First-principles data

Rb2Zn3(SeO3)4 in P21/c, #14 by optB88-vdW -> lattice constant a 14.317 Å, lattice constant b 6.960 Å, lattice constant c 14.647 Å, cell angle β 93.69 degrees
sodium trihydrogen selenite (NaH3Se2O6) in P21/c, #14 by BEEF-vdW -> lattice constant a 5.903 Å, lattice constant b 5.318 Å, lattice constant c 11.716 Å, cell angle β 117.96 degrees